Calculations on (cyclopentadienyl)tris(dimethylamido)hafnium adsorbed on a full inhibitor layer of 1,2,4-triazole (bound by triazole → C2H2N3* + ½ H2; 5.4 per nm²) on bare Cu(111) (1.48 nm² cell, gas at 10 Pa) with transition-state theory on rev-vdW-DF2//r²SCAN+rVV10 (remark: not checked against measurements; with estimated vibrations) yield a common logarithm of the fraction of sites occupied by the intact molecule at equilibrium at 250 °C, disregarding reactions of -3.4. Calculations on Mo(CO)6 adsorbed on a full inhibitor layer of trichloro(propyl)silane (bound by Si(nPr)Cl3 + H* → SiC3H7Cl2* + HCl; 2.6 per nm²) on amorphous Si3N4 with 4.3×10¹⁴ cm⁻² NH2 and 4.3×10¹⁴ cm⁻² NH (1.16 nm² supercell, gas pressure 10 Pa) with transition-state theory on rev-vdW-DF2//r²SCAN+rVV10 (remark: not checked against measurements; one patch of a glass that a learned potential made; the slab has a lower form; with estimated vibrations) yield a common logarithm of the fraction of sites occupied by the intact molecule at equilibrium at 250 °C, disregarding reactions of -8.3. Calculations on RuO4 adsorbed on amorphous SiO2 with 4.1 F per nm² (1.45 nm² cell, gas at 10 Pa) with transition-state theory on HSE06-D3(BJ)//r²SCAN+rVV10 (remark: not checked against measurements; one patch of a glass that a learned potential made; the slab has a lower form) yield a common logarithm of the fraction of sites occupied by the intact molecule at equilibrium at 250 °C, disregarding reactions of -6.1. With transition-state theory on r²SCAN+rVV10, we obtain for RuO4 adsorbed on a full inhibitor layer of isopropanol (bound by iPrOH → C3H7O* + ½ H2; 3.8 per nm²), less one molecule per cell, on clean Ru(0001) (1.57 nm² supercell, gas pressure 10 Pa) (remark: not checked against measurements; with estimated vibrations) a common logarithm of the fraction of sites occupied by the intact molecule at equilibrium at 250 °C, disregarding reactions of 0.0. With transition-state theory on optB88-vdW//r²SCAN+rVV10, we obtain for bis(tert-butylimido)bis(dimethylamido)molybdenum adsorbed on a-Al2O3 with an OH site density of 7.2 sites/nm² (2.22 nm² supercell, gas pressure 10 Pa) (remark: not checked against measurements; includes a surface proton's move; one patch of a glass that a learned potential made; the slab has a lower form) a common logarithm of the fraction of sites occupied by the intact molecule at equilibrium at 250 °C, disregarding reactions of -4.6. Calculations on methoxo(methyl)bis(methylcyclopentadienyl)hafnium adsorbed on a full inhibitor layer of butanethiol (bound by BuSH + OH* → C4H9S* + H2O; 3.3 per nm²) on a-HfO2 with an OH site density of 6.7 sites/nm² (1.19 nm² supercell, gas pressure 10 Pa) with transition-state theory on r²SCAN+rVV10 (remark: not checked against measurements; one patch of a glass that a learned potential made; with estimated vibrations) yield a common logarithm of the fraction of sites occupied by the intact molecule at equilibrium at 250 °C, disregarding reactions of -5.7. Calculations on bis(ethylbenzene)molybdenum adsorbed on a full inhibitor layer of butanal (bound by butanal → C4H7O* + ½ H2; 5.9 per nm²) on clean Mo(110) (1.54 nm² supercell, gas pressure 10 Pa) with transition-state theory on rev-vdW-DF2//r²SCAN+rVV10 (remark: not checked against measurements; with estimated vibrations) yield a common logarithm of the fraction of sites occupied by the intact molecule at equilibrium at 250 °C, disregarding reactions of -9.9. Calculations on H2 adsorbed on a full inhibitor layer of acetic acid (bound by AcOH + OH* → C2H3O2* + H2O; 4.1 per nm²) on a-TiO2 with an OH site density of 4.1 sites/nm² (1.46 nm² supercell, gas pressure 10 Pa) with transition-state theory on optB88-vdW//r²SCAN+rVV10 (remark: r2SCAN+rVV10 missed its lab check on layers' densities and losses; one patch of a glass that a learned potential made) yield a common logarithm of the fraction of sites occupied by the intact molecule at equilibrium at 250 °C, disregarding reactions of -7.6. With transition-state theory on r²SCAN+rVV10, we obtain for pentakis(dimethylamido)tantalum adsorbed on a full inhibitor layer of butanethiol (bound by BuSH → C4H9* + S* + ½ H2; 2.7 per nm²) on clean W(110) (1.48 nm² supercell, gas pressure 10 Pa) (remark: not checked against measurements; with estimated vibrations) a common logarithm of the fraction of sites occupied by the intact molecule at equilibrium at 250 °C, disregarding reactions of -7.4. With transition-state theory on HSE06-D3(BJ)//r²SCAN+rVV10, we obtain for tricarbonyl(trimethylenemethane)ruthenium adsorbed on OH-terminated 4H-SiC(0001) (one OH per surface Si atom) (0.98 nm² supercell, gas pressure 10 Pa) (remark: not checked against measurements; on the hexagonally stacked one of this polytype's two terraces) a common logarithm of the fraction of sites occupied by the intact molecule at equilibrium at 250 °C, disregarding reactions of -9.0. Calculations on MoOF4 adsorbed on O-terminated TiN(111) with 1 ML O on the sites of the next N layer and H on 1/3 of the O atoms (0.93 nm² supercell, gas pressure 10 Pa) with transition-state theory on rev-vdW-DF2//r²SCAN+rVV10 (remark: not checked against measurements; crowded by its periodic images; the adsorbed molecule is an ion) yield a common logarithm of the fraction of sites occupied by the intact molecule at equilibrium at 250 °C, disregarding reactions of -0.4. With transition-state theory on HSE06-D3(BJ)//r²SCAN+rVV10, we obtain for HfCl4 adsorbed on a full inhibitor layer of acetic acid (bound by AcOH + OH* → C2H3O2* + H2O; 5.7 per nm²) on wurtzite CoO(0001) with 5.7 bridging OH per nm² (a model of cobalt's native oxide) (1.40 nm² cell, gas at 10 Pa) (remark: not checked against measurements; with estimated vibrations) a common logarithm of the fraction of sites occupied by the intact molecule at equilibrium at 250 °C, disregarding reactions of -9.0.